{"formula": "additional indium atom in the amorphous MoN matrix", "case": "relaxed from the largest voids, site-averaged", "xc": "r2SCAN", "remark": "this method missed its lab check; a learned potential made the glass; some hops end in hardly any well; other atoms move most in some hops; single hops understate the barrier to diffusion", "energy barrier of the most facile single hop [eV]": 1.78, "solution energy at the saddle point of the lowest-barrier hop, relative to bulk In [eV]": 3.18}
{"formula": "additional sodium atom in the amorphous Ru72B28 matrix", "case": "relaxed from the largest voids, site-averaged", "xc": "r2SCAN", "remark": "this method missed its lab check; a learned potential made the glass; other atoms move most in some hops; single hops understate the barrier to diffusion", "energy barrier of the most facile single hop [eV]": 1.70}
{"formula": "additional silver atom in the amorphous Ta39Al14N47 matrix", "case": "relaxed from the largest voids, site-averaged", "xc": "r2SCAN", "remark": "this method missed its lab check; a learned potential made the glass; other atoms move most in some hops; single hops understate the barrier to diffusion", "energy barrier of the most facile single hop [eV]": 1.39, "solution energy at the saddle point of the lowest-barrier hop, relative to bulk Ag [eV]": 3.84}
{"formula": "additional indium atom in the amorphous TiB2 matrix", "case": "relaxed from the largest voids, site-averaged", "xc": "RPBE on r2SCAN geometries", "remark": "the same calculation in r2SCAN missed its lab check; a learned potential made the glass; some hops end in hardly any well; the glass settled further at some sites; single hops understate the barrier to diffusion", "energy barrier of the most facile single hop [eV]": 3.03}